Relaxed structures from a DFT study of interstitial Zr at the 90° Shockley partial in Si (Fd-3m)

They can include metastable forms and reference structures, such as a clean host or a free molecule. Learned potentials proposed many of the starting structures, and made any amorphous part.

The defect in the dipole's cell (Si576Zr, charge +1, net moment 3 μB), relaxed in r2SCAN:
577
Lattice="18.8433 -18.9121 -0.0004 21.0148 18.9121 -0.0003 0 0 15.3992" pbc="T T T"
Si 23.086 -12.991 0.045
Si 18.68 -12.2 0.042
Si 25.258 -12.158 0.035
Si 11.947 -9.827 0.039
Si 14.185 -9.034 0.001
Si 26.247 9.065 0.005
Si 21.783 9.853 -0.002
Si 15.169 12.168 0.036
Si 21.752 12.213 0.042
Si 17.342 12.999 0.045
Si 21.012 -16.151 0.106
Si 16.577 -15.345 0.099
Si 16.467 -12.986 0.051
Si 7.473 -6.638 0.057
Si 9.707 -5.78 0.05
Si 9.695 -3.365 0.069
Si 31.773 -2.89 0.132
Si 5.066 -2.745 0.112
Si 35.387 2.756 0.117
Si 8.647 2.898 0.127
Si 4.344 3.569 0.103
Si 30.786 5.846 0.096
Si 32.997 6.691 0.052
Si 28.481 9.876 0.055
Si 23.967 13 0.051
Si 17.245 15.35 0.103
Si 23.87 15.36 0.097
Si 19.421 16.16 0.106
Si 37.952 -0.395 0.198
Si 2.482 0.404 0.199
Si 30.818 3.332 0.187
Si 4.739 -0.39 0.264
Si 35.695 0.399 0.265
Si 31.316 -0.613 0.539
Si 9.089 0.62 0.533
Si 29.048 -0.624 1.428
Si 11.359 0.629 1.422
Si 15.739 -0.395 1.687
Si 18 0.395 1.75
Si 24.662 0.397 1.694
Si 26.369 -5.929 1.841
Si 26.429 -3.591 1.802
Si 13.147 -3.47 1.823
Si 19.896 -3.542 1.824
Si 28.645 -2.908 1.786
Si 15.447 -2.74 1.816
Si 22.131 -2.739 1.813
Si 22.403 -0.39 1.752
Si 18.275 2.744 1.813
Si 24.947 2.743 1.832
Si 11.774 2.91 1.782
Si 13.988 3.596 1.798
Si 20.508 3.552 1.829
Si 14.052 5.934 1.839
Si 15.302 -9.832 1.932
Si 21.949 -9.844 1.916
Si 28.521 -9.799 1.862
Si 17.533 -9.051 1.918
Si 24.145 -9.039 1.905
Si 30.738 -6.79 1.858
Si 17.561 -6.689 1.874
Si 24.164 -6.696 1.863
Si 19.793 -5.9 1.864
Si 13.087 -5.85 1.879
Si 27.238 3.483 1.857
Si 20.624 5.91 1.865
Si 27.337 5.862 1.883
Si 16.257 6.704 1.862
Si 22.856 6.704 1.878
Si 9.687 6.798 1.857
Si 16.28 9.047 1.905
Si 22.893 9.067 1.919
Si 11.904 9.806 1.862
Si 18.475 9.854 1.917
Si 25.124 9.853 1.935
Si 17.708 -16.142 2.032
Si 19.902 -15.347 2.024
Si 13.111 -13.006 1.991
Si 19.792 -12.992 1.973
Si 15.336 -12.203 1.972
Si 21.989 -12.198 1.963
Si 10.818 -9.018 1.962
Si 10.829 -6.613 1.962
Si 32.916 -5.984 1.967
Si 6.314 -5.878 1.988
Si 32.858 -3.653 2.042
Si 6.243 -3.507 2.024
Si 34.991 -2.768 2.039
Si 8.465 -2.645 2.031
Si 5.441 2.769 2.038
Si 34.219 3.535 2.027
Si 7.569 3.661 2.04
Si 7.509 5.992 1.966
Si 29.591 6.641 1.97
Si 29.612 9.045 1.966
Si 18.441 12.208 1.964
Si 25.104 12.224 1.971
Si 20.638 13.003 1.973
Si 20.535 15.359 2.023
Si 22.731 16.153 2.03
Si 1.413 -0.4 2.117
Si 39.02 0.409 2.117
Si 32.02 2.629 2.112
Si 34.632 -0.422 2.213
Si 5.806 0.423 2.213
Si 8.085 -0.309 2.393
Si 32.347 0.283 2.404
Si 12.371 -0.303 3.417
Si 28.035 0.309 3.42
Si 25.743 -0.401 3.592
Si 14.664 0.406 3.587
Si 29.649 -3.755 3.736
Si 16.549 -3.538 3.747
Si 23.199 -3.532 3.741
Si 18.81 -2.751 3.744
Si 25.421 -2.744 3.717
Si 12.023 -2.644 3.739
Si 19.075 -0.4 3.681
Si 21.329 0.407 3.682
Si 14.992 2.749 3.716
Si 21.593 2.758 3.749
Si 17.212 3.54 3.741
Si 10.773 3.758 3.732
Si 18.643 -9.84 3.848
Si 25.227 -9.826 3.835
Si 27.423 -9.052 3.789
Si 20.857 -9.048 3.836
Si 14.199 -6.664 3.808
Si 20.885 -6.69 3.794
Si 27.425 -6.733 3.77
Si 29.644 -6.059 3.772
Si 16.453 -5.9 3.794
Si 23.099 -5.888 3.783
Si 28.387 2.648 3.753
Si 23.85 3.549 3.757
Si 17.32 5.896 3.782
Si 23.966 5.911 3.794
Si 10.78 6.062 3.77
Si 12.998 6.739 3.768
Si 19.533 6.701 3.794
Si 26.222 6.678 3.81
Si 13.002 9.058 3.789
Si 19.568 9.059 3.837
Si 15.198 9.833 3.835
Si 21.782 9.854 3.848
Si 16.571 -15.345 3.949
Si 16.468 -12.986 3.903
Si 23.087 -12.992 3.894
Si 18.681 -12.199 3.892
Si 25.259 -12.159 3.885
Si 11.934 -9.843 3.885
Si 14.173 -9.044 3.851
Si 7.474 -6.647 3.904
Si 9.705 -5.782 3.899
Si 9.695 -3.367 3.919
Si 30.714 3.389 3.932
Si 30.723 5.804 3.899
Si 32.955 6.671 3.903
Si 26.253 9.06 3.851
Si 28.49 9.867 3.886
Si 15.169 12.167 3.886
Si 21.752 12.213 3.892
Si 17.342 12.999 3.896
Si 23.966 13.002 3.902
Si 23.87 15.361 3.947
Si 21.015 -16.151 3.956
Si 31.776 -2.897 3.981
Si 5.065 -2.743 3.961
Si 37.95 -0.394 4.048
Si 2.483 0.404 4.048
Si 35.377 2.757 3.969
Si 8.647 2.898 3.977
Si 4.346 3.569 3.953
Si 17.244 15.351 3.956
Si 19.42 16.161 3.956
Si 4.739 -0.389 4.114
Si 35.692 0.4 4.115
Si 31.328 -0.621 4.394
Si 9.089 0.62 4.383
Si 29.055 -0.624 5.272
Si 11.358 0.629 5.272
Si 15.739 -0.395 5.536
Si 24.668 0.403 5.539
Si 26.429 -3.59 5.65
Si 28.644 -2.906 5.633
Si 22.407 -0.388 5.599
Si 18 0.395 5.598
Si 11.773 2.91 5.632
Si 13.986 3.596 5.649
Si 28.521 -9.8 5.712
Si 30.739 -6.792 5.708
Si 17.56 -6.69 5.723
Si 24.164 -6.695 5.712
Si 13.085 -5.851 5.728
Si 19.793 -5.9 5.713
Si 26.37 -5.928 5.69
Si 13.147 -3.471 5.672
Si 19.897 -3.541 5.672
Si 15.447 -2.74 5.665
Si 22.133 -2.737 5.662
Si 18.274 2.744 5.661
Si 24.963 2.748 5.668
Si 27.264 3.484 5.68
Si 20.507 3.551 5.674
Si 14.051 5.934 5.689
Si 20.626 5.91 5.713
Si 27.337 5.864 5.729
Si 16.255 6.704 5.712
Si 22.858 6.703 5.723
Si 9.687 6.797 5.707
Si 11.905 9.805 5.712
Si 13.099 -13.013 5.832
Si 19.795 -12.992 5.822
Si 15.326 -12.205 5.818
Si 21.991 -12.197 5.813
Si 15.299 -9.835 5.779
Si 21.95 -9.844 5.766
Si 17.531 -9.052 5.766
Si 10.815 -9.019 5.809
Si 24.146 -9.038 5.754
Si 10.828 -6.615 5.81
Si 32.917 -5.987 5.817
Si 6.314 -5.878 5.832
Si 7.51 5.992 5.816
Si 29.592 6.638 5.806
Si 16.279 9.047 5.755
Si 29.61 9.042 5.807
Si 22.894 9.066 5.767
Si 18.475 9.854 5.766
Si 25.126 9.851 5.78
Si 18.441 12.207 5.814
Si 25.105 12.221 5.819
Si 20.637 13.004 5.823
Si 17.709 -16.142 5.878
Si 19.903 -15.347 5.872
Si 32.859 -3.657 5.891
Si 6.243 -3.507 5.872
Si 34.987 -2.761 5.889
Si 8.464 -2.645 5.88
Si 31.964 2.657 5.877
Si 5.442 2.769 5.888
Si 34.187 3.528 5.872
Si 7.57 3.661 5.89
Si 20.535 15.359 5.873
Si 22.731 16.153 5.879
Si 1.414 -0.4 5.967
Si 39.021 0.41 5.966
Si 34.622 -0.413 6.063
Si 5.806 0.423 6.063
Si 8.085 -0.309 6.243
Si 32.34 0.317 6.245
Si 12.371 -0.302 7.266
Si 28.041 0.308 7.268
Si 25.747 -0.4 7.437
Si 14.664 0.406 7.436
Si 19.076 -0.4 7.529
Si 21.33 0.407 7.528
Si 27.424 -9.052 7.639
Si 20.885 -6.69 7.643
Si 27.425 -6.733 7.618
Si 29.644 -6.058 7.62
Si 16.454 -5.9 7.642
Si 23.099 -5.888 7.632
Si 29.648 -3.754 7.582
Si 16.549 -3.537 7.596
Si 23.199 -3.532 7.589
Si 18.81 -2.751 7.593
Si 25.421 -2.743 7.566
Si 12.023 -2.643 7.588
Si 14.991 2.749 7.565
Si 28.388 2.65 7.592
Si 21.595 2.759 7.591
Si 17.21 3.541 7.589
Si 23.853 3.55 7.591
Si 10.773 3.758 7.583
Si 17.319 5.897 7.631
Si 23.965 5.912 7.641
Si 10.78 6.062 7.621
Si 12.998 6.739 7.619
Si 19.533 6.701 7.641
Si 13.002 9.058 7.64
Si 16.468 -12.986 7.746
Si 23.087 -12.992 7.744
Si 18.681 -12.199 7.739
Si 25.259 -12.159 7.735
Si 11.935 -9.841 7.73
Si 18.643 -9.839 7.696
Si 25.227 -9.826 7.684
Si 14.174 -9.043 7.699
Si 20.857 -9.047 7.685
Si 14.2 -6.663 7.657
Si 7.473 -6.643 7.749
Si 9.705 -5.781 7.746
Si 30.715 3.393 7.745
Si 30.723 5.808 7.737
Si 26.219 6.681 7.654
Si 32.955 6.672 7.749
Si 19.568 9.059 7.686
Si 26.252 9.062 7.699
Si 15.198 9.834 7.686
Si 21.782 9.853 7.696
Si 28.488 9.873 7.724
Si 15.169 12.167 7.737
Si 21.752 12.213 7.741
Si 17.342 13 7.745
Si 21.015 -16.151 7.804
Si 16.573 -15.345 7.791
Si 9.695 -3.366 7.768
Si 31.775 -2.896 7.826
Si 5.065 -2.744 7.81
Si 35.381 2.758 7.801
Si 8.648 2.898 7.828
Si 4.346 3.569 7.803
Si 23.967 13 7.75
Si 17.244 15.352 7.802
Si 23.87 15.36 7.796
Si 19.42 16.161 7.806
Si 37.951 -0.394 7.896
Si 2.483 0.404 7.898
Si 4.739 -0.39 7.964
Si 35.694 0.401 7.961
Si 31.33 -0.619 8.232
Si 9.089 0.62 8.233
Si 29.057 -0.63 9.118
Si 11.358 0.629 9.122
Si 15.739 -0.395 9.385
Si 22.406 -0.389 9.446
Si 18 0.395 9.446
Si 24.668 0.4 9.384
Si 26.37 -5.929 9.539
Si 26.428 -3.592 9.498
Si 13.147 -3.469 9.521
Si 19.897 -3.541 9.521
Si 28.644 -2.91 9.481
Si 15.447 -2.739 9.514
Si 22.132 -2.738 9.51
Si 18.274 2.744 9.509
Si 24.952 2.746 9.505
Si 11.774 2.91 9.482
Si 27.246 3.49 9.511
Si 13.988 3.596 9.499
Si 20.506 3.551 9.516
Si 14.052 5.934 9.539
Si 15.302 -9.832 9.627
Si 21.949 -9.844 9.615
Si 28.521 -9.799 9.562
Si 17.533 -9.051 9.615
Si 24.145 -9.039 9.604
Si 30.738 -6.789 9.558
Si 17.561 -6.688 9.572
Si 24.164 -6.696 9.561
Si 19.794 -5.9 9.562
Si 13.087 -5.848 9.576
Si 32.031 2.616 9.627
Si 20.622 5.91 9.561
Si 27.336 5.866 9.57
Si 16.257 6.704 9.562
Si 22.854 6.704 9.568
Si 29.585 6.659 9.631
Si 9.687 6.798 9.557
Si 16.28 9.047 9.605
Si 22.893 9.066 9.615
Si 29.61 9.057 9.644
Si 11.904 9.807 9.562
Si 25.124 9.85 9.627
Si 18.475 9.854 9.616
Si 17.708 -16.142 9.725
Si 19.902 -15.347 9.72
Si 13.11 -13.005 9.673
Si 19.793 -12.992 9.671
Si 15.336 -12.203 9.664
Si 21.989 -12.198 9.662
Si 10.819 -9.014 9.654
Si 10.829 -6.611 9.658
Si 32.917 -5.983 9.667
Si 6.314 -5.878 9.679
Si 32.858 -3.651 9.74
Si 6.243 -3.507 9.722
Si 34.99 -2.765 9.738
Si 8.465 -2.645 9.729
Si 5.441 2.769 9.738
Si 34.225 3.536 9.717
Si 7.569 3.661 9.74
Si 7.51 5.992 9.666
Si 18.441 12.208 9.663
Si 25.104 12.221 9.669
Si 20.638 13.004 9.672
Si 20.534 15.359 9.723
Si 22.731 16.152 9.729
Si 1.413 -0.4 9.816
Si 39.02 0.41 9.815
Si 34.635 -0.418 9.911
Si 5.806 0.423 9.912
Si 8.085 -0.309 10.093
Si 32.351 0.289 10.093
Si 12.372 -0.302 11.116
Si 28.032 0.279 11.116
Si 25.736 -0.414 11.282
Si 14.666 0.407 11.286
Si 29.649 -3.749 11.434
Si 16.551 -3.535 11.445
Si 23.193 -3.538 11.439
Si 18.811 -2.751 11.442
Si 25.415 -2.754 11.415
Si 12.025 -2.643 11.438
Si 19.074 -0.4 11.377
Si 21.328 0.405 11.375
Si 28.352 2.611 11.393
Si 14.994 2.749 11.415
Si 21.584 2.757 11.438
Si 17.215 3.54 11.439
Si 23.838 3.554 11.422
Si 10.773 3.758 11.433
Si 18.643 -9.84 11.546
Si 25.227 -9.825 11.534
Si 27.424 -9.051 11.488
Si 14.186 -9.032 11.548
Si 20.857 -9.049 11.535
Si 14.204 -6.655 11.506
Si 20.883 -6.692 11.492
Si 27.425 -6.731 11.468
Si 29.645 -6.055 11.471
Si 16.458 -5.896 11.492
Si 23.097 -5.892 11.481
Si 30.839 3.344 11.474
Si 17.321 5.896 11.482
Si 23.957 5.914 11.489
Si 30.774 5.877 11.525
Si 10.78 6.063 11.47
Si 12.998 6.739 11.469
Si 19.535 6.701 11.492
Si 26.212 6.675 11.488
Si 13.002 9.059 11.489
Si 19.569 9.059 11.536
Si 26.248 9.059 11.55
Si 15.197 9.835 11.535
Si 21.783 9.853 11.546
Si 16.576 -15.345 11.642
Si 16.468 -12.986 11.597
Si 23.086 -12.991 11.594
Si 18.681 -12.199 11.589
Si 25.258 -12.158 11.585
Si 11.948 -9.823 11.576
Si 7.472 -6.638 11.599
Si 9.707 -5.78 11.595
Si 9.695 -3.365 11.618
Si 32.995 6.697 11.598
Si 28.48 9.876 11.56
Si 15.168 12.169 11.587
Si 21.752 12.213 11.591
Si 17.342 12.999 11.595
Si 23.967 13 11.6
Si 23.87 15.36 11.646
Si 21.012 -16.151 11.654
Si 31.776 -2.887 11.678
Si 5.066 -2.745 11.661
Si 37.951 -0.394 11.747
Si 2.482 0.404 11.748
Si 35.385 2.756 11.66
Si 8.647 2.898 11.678
Si 4.344 3.569 11.652
Si 17.245 15.351 11.654
Si 19.42 16.161 11.656
Si 4.739 -0.39 11.814
Si 35.695 0.4 11.814
Si 31.333 -0.607 12.094
Si 9.089 0.62 12.083
Si 29.058 -0.624 12.975
Si 11.359 0.629 12.971
Si 15.741 -0.393 13.236
Si 24.651 0.366 13.234
Si 26.427 -3.591 13.349
Si 28.643 -2.907 13.334
Si 22.389 -0.4 13.297
Si 18.003 0.396 13.298
Si 11.775 2.91 13.331
Si 13.989 3.596 13.348
Si 28.521 -9.798 13.411
Si 30.738 -6.789 13.408
Si 17.56 -6.689 13.423
Si 24.163 -6.696 13.412
Si 19.792 -5.903 13.413
Si 26.37 -5.929 13.389
Si 13.093 -5.844 13.428
Si 13.149 -3.465 13.371
Si 19.892 -3.545 13.372
Si 15.45 -2.738 13.365
Si 22.126 -2.748 13.361
Si 18.278 2.745 13.361
Si 24.859 2.716 13.364
Si 27.122 3.409 13.379
Si 20.512 3.552 13.373
Si 14.052 5.934 13.389
Si 20.626 5.911 13.413
Si 27.285 5.886 13.43
Si 16.257 6.704 13.412
Si 22.858 6.704 13.423
Si 9.687 6.798 13.407
Si 11.904 9.807 13.412
Si 13.116 -13.005 13.53
Si 19.792 -12.992 13.521
Si 15.338 -12.201 13.517
Si 21.989 -12.198 13.512
Si 15.303 -9.83 13.479
Si 21.949 -9.844 13.465
Si 17.534 -9.051 13.466
Si 10.843 -9.003 13.509
Si 24.145 -9.039 13.454
Si 10.833 -6.601 13.51
Si 32.916 -5.981 13.517
Si 6.315 -5.881 13.533
Zr 29.597 4.178 13.494
Si 7.509 5.992 13.516
Si 29.616 6.764 13.495
Si 16.28 9.047 13.455
Si 22.893 9.066 13.467
Si 29.61 9.134 13.509
Si 25.125 9.85 13.48
Si 18.476 9.853 13.466
Si 18.441 12.207 13.513
Si 25.104 12.221 13.519
Si 20.638 13.003 13.522
Si 17.706 -16.142 13.578
Si 19.901 -15.347 13.571
Si 32.857 -3.649 13.592
Si 6.244 -3.509 13.573
Si 34.989 -2.764 13.589
Si 8.465 -2.646 13.58
Si 32.053 2.634 13.587
Si 5.44 2.769 13.588
Si 34.231 3.539 13.577
Si 7.568 3.661 13.59
Si 20.535 15.359 13.572
Si 22.731 16.153 13.579
Si 1.413 -0.399 13.666
Si 39.021 0.41 13.666
Si 34.631 -0.417 13.763
Si 5.806 0.423 13.762
Si 8.085 -0.309 13.943
Si 32.349 0.305 13.958
Si 12.372 -0.302 14.966
Si 28.004 0.261 14.962
Si 25.718 -0.426 15.143
Si 14.666 0.407 15.136
Si 19.075 -0.4 15.23
Si 21.329 0.405 15.232
Si 27.423 -9.051 15.339
Si 20.881 -6.694 15.343
Si 27.424 -6.731 15.319
Si 29.644 -6.056 15.321
Si 16.458 -5.896 15.343
Si 23.095 -5.895 15.332
Si 29.648 -3.752 15.285
Si 16.551 -3.535 15.297
Si 23.189 -3.543 15.291
Si 18.811 -2.75 15.294
Si 25.409 -2.762 15.267
Si 12.025 -2.643 15.289
Si 14.994 2.75 15.265
Si 21.587 2.758 15.299
Si 17.215 3.54 15.289
Si 23.843 3.555 15.321
Si 10.773 3.758 15.282
Si 17.321 5.896 15.332
Si 23.96 5.916 15.346
Si 10.78 6.063 15.32
Si 12.998 6.739 15.318
Si 19.535 6.701 15.343
Si 13.002 9.059 15.339
Si 18.642 -9.841 15.397
Si 25.227 -9.825 15.384
Si 20.856 -9.05 15.386
Si 14.204 -6.656 15.358
Si 28.312 2.564 15.367
Si 26.215 6.685 15.376
Si 19.569 9.059 15.386
Si 15.197 9.835 15.384
